Computed values

Formula & Space group & System & Theory & Remark & Result \\
\hline
W(110)/a-Al2O3/W(110) stack with 6.2 extra O atoms per nm² & - & W atom (bonded to 1 O at 2.24 Å and 10 W at 2.65 to 3.28 Å; bonded to the added W; in the electrode's outer plane) at W on Al's site (2.4 Å into the amorphous Al2O3 from the electrode's outer plane) in a stack & r2SCAN ΔSCF & atoms' shifts narrowly missed their lab check; one small model of the interface; the stack has a lower, rebuilt form; includes a wider rearrangement of the stack & core-level W 4f7/2 binding energy (from the Fermi level, calibrated to one measured line) 31.17 eV; core-level W 4f binding-energy shift (relative to the mean line inside the electrode without the defect) 0.05 eV \\
AlN (aluminium nitride) & P63mc, no. 186 & Cd replacing Al at a mixed edge–screw threading dislocation with an a+c Burgers vector, slip vector 1/3⟨11-23⟩, slip plane (1-100), line sense [0001], minimum-energy core found, single defect in a cell 10.0 Å long along the line & r²SCAN & this method missed its lab check in Si; may not be converged with the cell's size & binding energy to the dislocation (positive if they attract, charge -1) 2.27 eV; binding energy to the dislocation (positive if they attract, charge 0) 3.03 eV \\
GaN(10-10), with one NH2 on each top Ga and one H on each top N & - & reaction NH2* + MeOH → OMe* + NH3 (surface group's replacement), 0.99 nm² cell & r2SCAN+rVV10 & charges from the smooth valence density & Bader charge of the reacting Ga atom at the transition state 1.69 e; Bader charge of the reacting N atom at the transition state -1.36 e; Bader charge of the reacting O atom at the transition state -1.24 e; Bader charge of the reacting H atom at the transition state 0.49 e \\
Ta4N5 & I4/m & Zn on N's site, the lowest of the inequivalent sites & r²SCAN & - & Bader charge of Zn 0.57 e; magnetic moment of Zn 0 μB; relaxation volume 2.9 Å³; shortest Zn-N distance 2.20 Å; shortest Zn-Ta distance 2.73 Å \\
GaAl7N8 & Cm & interstitial Pd, an ordered alloy, in the growth that favours it most, with chemical potentials relative to the elements of -1.05 eV for Pd & r2SCAN with HSE06 band edges & a lower state may be missing; not converged with the cell's size; not checked against measurements & formation energy with Fermi level at valence band top (charge 0) 8.13 eV; formation energy with Fermi level in mid gap 8.13 eV \\
alpha-quartz germanium oxide & P3121, no. 152 & substitutional Hf impurity at the Ge site paired with a substitutional F impurity at the O site (Hf_Ge–F_O), charge 0, spin 1/2, about C1 symmetry, nucleus: O with 2 Ge at 1.74 to 1.77 Å, 1.77 Å from the atom with the most spin, the higher in isotropic coupling's size of 2 such & HSE06 & this charge is never the stable one & net p spin on the atom (in its PAW sphere) 0.113 electrons \\
O-site N near the a-Al2O3/a-InGaZnO4 interface & - & at a depth of 2.7 Å in amorphous Al2O3 from interface 1 & r²SCAN & one site in one model; a metastable level in HSE06; includes a wider rearrangement of the stack; the same calculation in HSE06 missed its lab check & transition level above valence band of amorphous InGaZnO4 (+3/+2) 0.61 eV; transition level above valence band of amorphous InGaZnO4 (+2/+1) 1.26 eV; transition level above valence band of amorphous InGaZnO4 (+1/0) 0.78 eV; transition level above valence band of amorphous InGaZnO4 (0/-1) 0.55 eV \\
the reaction SiBr* + H* → HBr* + Si* on Si-terminated ZrSi2(021) (axes c < a < b) & - & - & RPBE//rev-vdW-DF2 & only an estimate, as no saddle converged & activation barrier from the separately adsorbed reactants 1.75 eV \\